First-principles data

The ligand transfer F* + SiCl3(CH3) → Cl* + SiFCl2(CH3), which hands Cl to a top Si atom (originally bonded to 3 O and 1 F) on low-cristobalite SiO2(101) with 4.9 F per nm² (surface area of 1.63 nm² per cell) was studied in r2SCAN+rVV10, where its equilibrium length of the newly formed Cl-Si bond in the optimized product structure equals 2.01 Å.

An O atom (bonded to 2 In and 1 Ga at 1.81 to 2.12 Å) in amorphous InGaZnO4 (a-InGaZnO4) (no defects, quench #3) was studied in DFT-r2SCAN (remark: such values missed their lab check; a learned potential made the glass), where its ¹⁷O C_Q equals 5.41 MHz and its quadrupole asymmetry parameter η equals 0.72.

Hydrogen at an interstitial site paired with fluorine at an interstitial site in monoclinic HfO2 (space group #14) (charge 0, atom: Hf with 7 O at 2.05 to 2.35 Å and 1 F at 2.31 Å, 2.3 Å from the defect) was studied in r2SCAN ΔSCF (remark: such values missed their lab check, which had only other elements; the frozen core may make Hf's shifts 10 to 20% too large), where its ΔBE(Hf 4f) vs. defect-free bulk equals 0.33 eV, its initial-state component of the hafnium 4f XPS chemical shift, referenced to the defect-free host equals 0.35 eV and its core-hole screening component of the hafnium 4f XPS chemical shift vs. the defect-free crystal equals -0.02 eV.

An O atom (bonded to O, and to Ru of the surface) of intact adsorbed O2 on Ru(0001), with a full layer of H in fcc hollows (coverage 0.99 per nm²) was studied in r2SCAN+rVV10 (remark: at best metastable, as a reacted form is lower; a bond of the surface opens), where its O-O bond distance equals 1.40 Å, its r(O_ads–Ru_surf) equals 2.02 Å and its height along the surface normal, measured from the adsorbate-free slab's topmost heavy atom equals 1.9 Å.

(2×1) Si(100) with H on every dimer atom, one each, plus 2.5 adsorbed HF per nm² (surface area of 1.18 nm² per cell) was studied in r2SCAN+rVV10 (remark: a rebuilt layer, which a real surface needn't reach), where its Bader charge state (average net charge) of newly added H attached to 1 Si equals -0.67 e and its average H–Si bond length of added H bonded to 1 Si equals 1.491 Å.